PBEsol gives the (001) surface of CsAu2F7 (space group C2/c) (9.4 Å film) a surface energy γ of 0.07 J m-2. AM05 gives Al₆PdSr₂Zn (space group R3̄, No. 148) a density of states within about 0.4 eV of the Fermi energy of 0.294 states/eV per atom. r²SCAN gives the (111) facet of CeCl₆Cs₂ (space group Fm3̄m, No. 225) (18.3 Å thin film) a calculated Eg (direct) of 1.986 eV. r²SCAN predicts that the (100) surface of In4GaAs5 (space group I-4) (19.0 Å film) has an electron affinity of 3.82 eV. r²SCAN predicts that a neutral Pd vacancy in Ca2PtPdSn4 (space group Amm2) (32-atom cell) has a density of states within about 0.4 eV of the Fermi energy of 0.339 states/eV per atom. vdW-DF-cx gives the (101) facet of MnNi₅Pt₄ (space group P4/m, No. 83) (9.2 Å thin film) a density of states within about 0.2 eV of the Fermi energy of 1.540 states/eV per atom, a DOS spin polarization near EF of -39.05 % and a maximum site-projected spin moment of 3.705 μ_B. r²SCAN predicts that a neutral germanium-site vacancy (V_Ge) in Ge₃Y₂Zn₆ (space group P31m, No. 157) (supercell size: 33 atoms) has a mean radial displacement of the defect's first coordination shell (positive outward) of -0.476 angstrom and a maximum atomic displacement in the host lattice of 2.087 angstrom. PBEsol gives germanium on the carbon site (Ge_C) in CCr₂Ga MAX phase (on 1 of 8 sublattice sites) an energy of substitution of 3.87 eV.